Computed values

1. Pca2_1 Hf0.5Zr0.5O2 (110) slab in vacuum (8 cation layers), both faces modified, each with 2 × (2 F replacing one O) per 37 Å² cell, Hf and Zr occupying alternate planes, polar along c: r2SCAN on r2SCAN+rVV10 geometries (remark: not checked against measurements) surface energy (mean of both faces, relative to the crystal and free HF and H2O at 0 K) -0.6 J/m², energy relative to the bulk monoclinic (P21/c) phase and free HF and H2O at 0 K -102.6 meV per cation, energy of the crystal that it was cut from relative to the bulk monoclinic (P21/c) phase 55.3 meV per cation, energy change from the bare film (per O replaced by 2 F, taking up HF and giving off H2O, negative if favorable) -2.610 eV, magnitude of the difference between its faces' vacuum levels 0.00 eV
2. amorphous In-Ga-Zn-O (In:Ga:Zn = 2:2:1), In atom (bonded to 6 O; 3.36 Å from the defect) at interstitial H (charge -1; as H on metal; nearest metals Ga at 1.6 Å, In at 2.5 Å, Zn at 3.3 Å, Zn at 3.3 Å and In at 3.3 Å): HSE06 on r2SCAN geometries (remark: such values missed their lab check, which had only other elements; a learned potential made the glass; usually not the lowest form at this charge; the sign means little, as η is near 1) quadrupole coupling C_Q of ¹¹⁵In -277 MHz